DFT results

ordered CdSe0.25S0.75 in Pm-3m, cubic
functional: WC
remark: doubtful: it includes the strain energy of another functional's geometry
energy of mixing from CdS and CdSe in the Fm-3m structure: 12.52 meV/atom